First-principles data

CHC(C)C(a) → CHCC(a) + C(a) on the ruthenium (10-15) surface by optB88-vdW//rev-vdW-DF2 (remark: the same calculation in rev-vdW-DF2 missed its lab check) → activation barrier relative to the adsorbed reactant 0.69 eV
H-transfer step from adsorbed CH3CH2CH to the Mo(321) surface, CH3CH2CH* → CH3CH2C* + H* by r²SCAN+rVV10//rev-vdW-DF2 (remark: the same calculation in rev-vdW-DF2 missed its lab check) → activation barrier relative to the adsorbed reactant 0.30 eV